Computed values

At the rev-vdW-DF2 level, scission of surface-bound CHCHC into surface-bound CHC and CH on Rh(111) predosed with O to 7.9 atoms/nm² (slab area 1.01 × 10⁻¹⁴ cm² per cell) (remark: the layer rearranges into a higher form than its reference, and a lower one may exist; the search may have missed a lower arrangement of the layer) shows a transition-state C–C bond length for the bond being broken of 2.04 angstrom, a magnitude of the TS imaginary frequency with the slab atoms held fixed of 457 cm⁻¹, a q<sub>Bader</sub>(ads) at the TS of -0.43 e and a ZPVE correction to the forward barrier height of -0.11 eV. According to rev-vdW-DF2, SiCl* dissociation to Cl* and Si* on Si-terminated IrSi(011) (indexed with b < a < c) (remark: this method missed its lab check; the saddle is mainly another motion than the bond's breaking) has an activation energy from the adsorbed reactant of 0.41 eV.